Calculated properties

Crystal & Space group & System & Theory & Remark & Result \\
\hline
Sc2NpO6 & P42/mnm & - & r2SCAN & - & largest atomic moment 1.02 μB; magnetisation 0.00 T; lead of parallel spins over the best other order -1 meV per magnetic atom \\
NbSeOF$_7$ (021) & Pnma & - & r²SCAN+rVV10 & perhaps lowered by a distortion & surface energy 0.19 J/m2 \\
Bi8HgGe7Se20 & P3m1 & - & LDA & - & shear modulus 28 GPa; Young's modulus 71 GPa \\
CeCuAsH & P4/nmm & - & r2SCAN & - & volume 16.0 Å³/atom \\
MgSb2O6 & P-31m & - & r²SCAN+rVV10 & - & bulk modulus 134 GPa \\
o-ZrRuP & - & hydrogen interstitial defect (H$_\text{i}$) & r2SCAN & - & change of the cell's net moment with one H atom added 0.00 μB \\
Ca$_2$Ni$_6$As$_5$ & C2/m & - & r2SCAN & - & volume 15.4 Å³/atom \\
La$_2$ScGaO$_6$ (11-2) & P2$_1$/c & - & r2SCAN & perhaps lowered by a distortion & surface energy 1.20 J/m2 \\
Li$_4$UO$_5$ & I4/m & - & r2SCAN & - & bulk modulus 88 GPa \\
Y$_3$Sb$_2$S & P-3m1 & - & r2SCAN & - & magnetic moment 0.00 μB/atom \\
BaCu$_2$Al$_3$ & Cmcm & - & r²SCAN+rVV10 & - & elongation of the equilibrium shape 1.14; flatness of the equilibrium shape 1.01; share of the equilibrium shape on its main form of face 33 %; mean surface energy of the equilibrium shape 1.188 J/m²; formation energy of a 5 nm particle -0.157 eV per atom; sphericity of the equilibrium shape 0.94 \\
Fe31Ge & Fm-3m & - & r2SCAN & - & volume 11.8 Å³/atom \\
FeAlSi$_2$ & Cmcm & dilute-limit Sc incorporation & r2SCAN & - & heat of solution of Sc -1.15 eV; heat of solution of Sc at saturation 0.67 eV; change of volume by one atom of Sc 4.7 Å³ \\
tetragonal TlInSe$_2$ & - & - & an optimally tuned hybrid (PBE-based, with a spin-orbit correction) & - & theoretical excess of the least direct gap over the band gap, by the optimally tuned hybrid 0.00 eV \\
cubic Laves phase MgCu$_2$ & - & - & RPBE & +0.56 eV and +0.71 eV on other faces & adsorption energy of H less that of OH by RPBE 0.94 eV \\
LaSn2 & Cmmm & compare: mixture & RPBE against the same mixture relaxed again & - & energy in RPBE above the mixture of its competing phases 9 meV per atom \\